Simulation summary

formula & case & method & remark & result \\
\hline
non-crystalline InGaZnO₄ formed by cooling at 270 kelvin per picosecond & O atom (bonded to 4 In; 3.60 Å from the defect) at interstitial H (charge +1; as a hydroxyl; nearest metals Zn at 2.4 Å, In at 2.6 Å, Ga at 2.6 Å, In at 2.8 Å and In at 2.9 Å) & DFT (r2SCAN) & not checked against measurements; a learned potential made the glass; without the cell's charged background, about 0.2 eV higher per unit of positive charge; with the core hole its sign may differ & initial-state O 1s binding-energy shift (relative to its element's mean in the defect-free film) -0.40 eV; initial-state O 1s binding-energy shift (relative to the same atom without the defect) 0.18 eV \\
wurtzite GaN with 16.7% B on the cation sublattice & (0001) film, -3% epitaxial strain, one Ga₄₀B₈N₄₈ SQS supercell, single-domain state & r2SCAN+rVV10 & - & clamped-ion piezoelectric constant e33 -1.01 C/m²; internal-strain part of the piezoelectric constant e33 0.76 C/m²; clamped-ion elastic constant C33 556 GPa \\